Computed values

According to DFT-PBEsol, randomly distributed Al_Ti substitutional defects in Ti₃Al (P6₃/mmc) (defect-to-lattice-site ratio 6.2:100, corresponding to 8% of the titanium positions) has a root-mean-square displacement of the atoms from their lattice sites of 0.05 Å and a largest principal strain against the perfect crystal at equal volume (in any cell, uncertain by up to 2 points) of 0.7 %.
At the PBEsol on HSE06 geometries level, the model's 6 As atoms bonded to two Ga and one In in the In0.5Ga0.5As in a stack of Al₂O₃ on (110)-oriented In₀.₅Ga₀.₅As (remark: atoms' shifts narrowly missed their lab check; one small model of the interface; the alloy is an ordered stand-in) shows a mean initial-state As 3d binding-energy shift (relative to the mean line inside the In0.5Ga0.5As) of -0.34 eV, a lowest initial-state As 3d binding-energy shift (relative to the mean line inside the In0.5Ga0.5As) of -0.60 eV and a highest initial-state As 3d binding-energy shift (relative to the mean line inside the In0.5Ga0.5As) of -0.18 eV.
At the HSE06-D3(BJ)//r2SCAN+rVV10 level, the reaction GeH4(g) → GeH3* + H* (dissociative adsorption; GeH3 goes to the C atom and H to the Si atom) at an atom of a step's edge and a top atom bonded to it (bare Si and bare C) on H-covered 4H-SiC(0001̄) with bilayer steps, apart from the reacting sites (surface cell area 2.62 nm²) (remark: r2SCAN+rVV10 missed its lab check on barriers) shows an activation barrier (from the adsorbed state) of 0.30 eV, a transition-state energy (relative to the separated reactants) of -0.21 eV, a reverse barrier of 2.88 eV and an overall barrier (largest rise from any state to a later one) of 0.30 eV.
At the detailed balance with unit sticking on rev-vdW-DF2 level, O₃ adsorbed on the Rh(211) surface (remark: this method missed its lab check on binding energies; some starts fell apart, so it may be short-lived) shows a log10 of the desorption rate constant in s⁻¹ (200 °C) of -16.2, a log10 of the desorption rate constant in s⁻¹ (300 °C) of -10.7 and a log10 of the desorption rate constant in s⁻¹ (400 °C) of -6.8.
According to rev-vdW-DF2, AlHCp adsorbed on Al/Ni-terminated NiAl(110) (remark: this method missed its lab check; some starts fell apart, so it may be short-lived) has a formation energy (against Al(s), CH4(g) and H2(g)) of 4.68 eV.
According to LAK on r2SCAN geometries, an O atom (neighbours Ga at 1.88 Å (which has 3 O), Zn at 2.07 Å (4 O), Zn at 2.08 Å (4 O), In at 2.20 Å (5 O); 2.66 Å from the defect) at an O vacancy (charge +1; the missing O was bonded to 1 In, 1 Ga and 2 Zn; nearest metals Ga at 1.8 Å, In at 2.0 Å, Zn at 2.1 Å, Zn at 2.1 Å and Zn at 3.5 Å) in a-In–Ga–Zn–O with cation ratio In:Ga:Zn = 1:3:6 (remark: a learned potential made the glass; this form is never the stable one in HSE06) has a net s spin on the atom (in its PAW sphere) of 0.008 electrons and a net p spin on the atom (in its PAW sphere) of 0.059 electrons.
At the ωB97M-V/C-PCM//B3LYP-D4 level, the aqueous reaction of the HF₂⁻ ion with Ge(OH)₃-NH₂ (a model cluster for the oxidised surface of germanium nitride) that breaks the Ge–N bond (associative pathway, 3 additional explicit waters, etchant concentration 1 mol/L) (remark: this method missed its lab check) shows a Gibbs energy barrier at 25 °C (largest rise from the reactants or any minimum reached first) of 34.9 kJ/mol and a log10 of the Eyring rate per bond in s⁻¹ (25 °C, 1 mol/L of etchant) of 6.7.
According to DFT-r2SCAN, HfO₂ in the orthorhombic Pbcn structure with 12.5% In and 12.5% Ta substitution on the cation sublattice (zero external stress, random alloy modelled by one Hf₂₄In₄Ta₄O₆₄ SQS) (remark: not checked against measurements) has an energy relative to the polar Pca21 phase of -21.4 meV per formula unit.